First-principles data

Nb/Nb(110), single adatom at a close-packed step by PBEsol (remark: the same calculation in r2SCAN+rVV10 missed its lab check on barriers) -> hopping barrier on the upper terrace 0.252 eV, hopping barrier along the step's foot 0.373 eV, barrier for descending the step by a hop, from its upper edge 1.596 eV, Ehrlich-Schwoebel barrier by a hop (descent saddle less terrace saddle) 1.099 eV, barrier for descending the step by exchange, from its upper edge 0.266 eV, Ehrlich-Schwoebel barrier by exchange (descent saddle less terrace saddle) -0.231 eV
bare Rh(111) surface, band of the C-C stretch of CH bonded to two C and Rh (mixed with the bend of CH bonded to two C and Rh; the highest in wavenumber of 3 such; 2 modes per cell) at the reacting site after the step RuCp2 → Ru(C5H5)* + C5H5*, simulation cell of 1.0 nm² by PBEsol (remark: not checked against measurements; the product may have lower forms) -> infrared intensity (per cell, field normal to the surface) 0.0 km/mol